Compound	Case	Theory	Remark	First adiabatic ionization energy [eV]
gaseous CrCp(CO)2	name: dicarbonyl(cyclopentadienyl)chromium	ωB97M-V//ωB97X-D3(BJ)	not checked against measurements	6.28
gaseous WCl5(OtBu)	name: (tert-butoxo)pentachlorotungsten	B2GP-PLYP-D3(BJ)//ωB97X-D3(BJ)	not checked against measurements; the ion is at best metastable	9.42
gaseous Cu(acac)(C2Me2)	name: (acetylacetonato)(2-butyne)copper	ωB97M-V//ωB97X-D3(BJ)	not checked against measurements; the double hybrid and the other functionals disagree	7.21
gaseous SnCl2(NEtMe)	name: dichloro(ethylmethylamido)tin	CCSD(T)//ωB97X-D3(BJ)	not checked against measurements; the ion is at best metastable	7.81
gaseous SeMe(tBu)	name: (tert-butyl)(methyl)selenium	CCSD(T)//ωB97X-D3(BJ)	not checked against measurements	8.02
gaseous V(OEt)3	name: triethoxovanadium	ωB97M-V//ωB97X-D3(BJ)	not checked against measurements	6.58
gaseous Zn(NMe2)	name: (dimethylamido)zinc	ωB97M-V//ωB97X-D3(BJ)	not checked against measurements; the ion is at best metastable	7.27
gaseous MoCl4(NMe2)	name: tetrachloro(dimethylamido)molybdenum	B2GP-PLYP-D3(BJ)//ωB97X-D3(BJ)	not checked against measurements; spin-contaminated; the ion is at best metastable	7.77
gaseous AsCl2(OiPr)	name: dichloro(isopropoxy)arsine	B2GP-PLYP-D3(BJ)//ωB97X-D3(BJ)	not checked against measurements; the ion is at best metastable	9.69